DFT results

With revTPSS, we obtain for Fe2CoPd [P4/mmm] a calculated bandgap energy of 0.0 eV. With r2SCAN+rVV10, we obtain for WMo3Te8 [Imm2] (remark: doubtful: it includes the strain energy of another functional's geometry) an E$_{form}$ of -0.2 eV/atom.